{"compound": "Pd2Ga9Pb", "space_group": "#1", "system": "near configuration", "method": "DFT (PBEsol)", "remark": "doubtful", "N(E) within ~0.4 eV of EF [states/eV per atom]": 0.292}
{"compound": "Mo3Al5", "space_group": "#47", "method": "LAK", "N(E) within ~0.4 eV of EF [states/eV per atom]": 0.563}
{"compound": "pyrite-type PtSb2", "space_group": "#205", "system": "antimony-site bismuth (Bi_Sb), doped with 12.5% bismuth", "method": "TPSS", "N(E) within ~0.4 eV of EF [states/eV per atom]": 0.216}
{"compound": "Fe2CoNi2", "space_group": "#139", "method": "r2SCAN meta-GGA", "N(E) within ~0.4 eV of EF [states/eV per atom]": 0.813, "spin polarization ratio near the Fermi energy [%]": -65.43, "maximum spin magnetic moment on a single atom [μ_B]": 2.843}
{"compound": "eta-MgZn2", "space_group": "#194", "system": "magnesium-site lithium (Li_Mg), doped with 8.33% lithium", "method": "DFT (PBEsol)", "N(E) within ~0.4 eV of EF [states/eV per atom]": 0.250}
{"compound": "δ-MoN", "space_group": "#186", "method": "LAK", "N(E) within ~0.4 eV of EF [states/eV per atom]": 0.351}
{"compound": "LiMg2Ga", "space_group": "Fm-3m", "system": "In substituting for Li, 1 in 8", "method": "optB88-vdW", "remark": "doubtful: the k-mesh, or the interpolation on it, may be too coarse", "N(E) within ~0.4 eV of EF [states/eV per atom]": 0.236}
{"compound": "TaNbCN", "space_group": "#156", "system": "niobium-site zirconium (Zr_Nb), doped with 11.1% zirconium", "method": "r2SCAN meta-GGA", "N(E) within ~0.4 eV of EF [states/eV per atom]": 0.377}
{"compound": "AuCu5Sn6", "space_group": "#164", "system": "tin-site indium (In_Sn) (site 3 of 3), doped with 5.56% indium", "method": "DFT (PBE)", "N(E) within ~0.4 eV of EF [states/eV per atom]": 0.345}
{"compound": "MgHfB4", "space_group": "#47", "method": "DFT (PBE)", "N(E) within ~0.4 eV of EF [states/eV per atom]": 0.214}
{"compound": "InCu3O2", "space_group": "#166", "system": "oxygen-site fluorine (F_O), 1 out of 8", "method": "revPBE", "N(E) within ~0.4 eV of EF [states/eV per atom]": 0.166}
{"compound": "GeSiC", "space_group": "P3m1", "system": "neutral C-on-Ge antisite (next to 4 C), 24-atom cell", "method": "GFN1-xTB (tight binding)", "N(E) within ~0.4 eV of EF [states/eV per atom]": 0.229}
{"compound": "Pd2Si", "space_group": "P-62m", "method": "r2SCAN meta-GGA", "N(E) within ~0.4 eV of EF [states/eV per atom]": 0.203}
{"compound": "NbWSe2Te2", "space_group": "P-6m2", "system": "In substituting for W, 1 in 4", "method": "optB88-vdW", "N(E) within ~0.4 eV of EF [states/eV per atom]": 0.642}
{"compound": "TaWAl6", "space_group": "#123", "system": "neutral tantalum vacancy (V_Ta), simulation box of 32 atoms", "method": "vdW-DF-C09", "remark": "doubtful", "N(E) within ~0.4 eV of EF [states/eV per atom]": 0.398}
{"compound": "ordered K0.5Li0.5", "space_group": "#221", "method": "DFT (PBEsol)", "N(E) within ~0.4 eV of EF [states/eV per atom]": 0.650, "directionally averaged bare plasma frequency [eV]": 4.295, "direction-averaged ρλ [10⁻¹⁶ Ω m²]": 18.90, "mixing energy relative to K and Li in the Im-3m structure [meV atom⁻¹]": 162.1}